DFT results

We ran r2SCAN on Pb$_2$Cd$_3$Se$_4$O$_{12}$I$_2$ (No. 13) and found that its electrons per atom (filled shells, Se 4p) is 2.1, its band centre from the valence band top (filled shells, Se 4p) is -5.18 eV, its electrons per atom (filled shells, I 5p) is 5.5, its band centre from the valence band top (filled shells, I 5p) is -0.65 eV, its electrons per atom (filled shells, O 2p) is 5.0 and its band centre from the valence band top (filled shells, O 2p) is -3.19 eV.
When 99Ru Mössbauer spectroscopy of Pt$_5$Rh$_6$Ru (No. 71) is calculated with r2SCAN, the isomer shift against Ru metal (Ru) is -0.16 mm/s and the quadrupole coupling (Ru) is 0.02 mm/s.
When Zn$_5$Tm$_4$Ge$_6$ (No. 36) is calculated with r2SCAN, the mean Bader basin volume (Tm) is 16.0 Å³, the mean Bader basin volume (Zn) is 15.5 Å³ and the mean Bader basin volume (Ge) is 24.5 Å³.
We ran r2SCAN on BaCaPd2Al4 (Amm2) and found that its permittivity at 633 nm (ε1) is -3.6 and its permittivity at 633 nm (ε2) is 9.8.